When the second transition state in the aqueous cleavage of the Si-O bond of Si(OH)3-OSiH3 (a cluster model of SiO2) by HO2⁻ (keeping its O-O bond) (3 further explicit waters, etchant at 1 mol/L, associative path; at this point: Si-O breaks) is calculated with ωB97M-V/SMD//B3LYP-D4, the Si-O Wiberg bond order (bond to the leaving group) is 0.22, the charge of the central Si in Knizia's intrinsic atomic orbital scheme is 1.88 e and the leaving-oxygen IAO charge is -1.05 e.
When Si on Al's site next to a vacancy of Al in wurtzite AlN [P63mc] (charge -2, atom: N with 3 Al at 1.78 to 1.80 Å, 2.1 Å from the defect) is calculated with PBEsol ΔSCF on r2SCAN geometries (remark: such values missed their lab check), the N 1s binding energy shift with respect to the pristine bulk is -2.53 eV.
When dissociation of adsorbed AlHCl into AlH* and Cl* on Al-terminated RuAl(100) is calculated with r2SCAN+rVV10//rev-vdW-DF2 (remark: the same calculation in rev-vdW-DF2 missed its lab check), the E_TS − E_IS, with the adsorbed reactant as initial state is 0.60 eV.
We ran HSE06 on r2SCAN geometries on GaAs (space group F-43m) doped with 6.9×10²⁰ cm⁻³ Ge occupying 3.12% of the As sublattice (non-SOC calculation, ordered array of neutral impurities, host at its undoped r2SCAN lattice constants) (remark: not checked against measurements) and found that its rms hole–impurity matrix element times supercell volume at momentum transfer 0.55 Å⁻¹, 0.27 eV from the band edge is 81 eV Å³.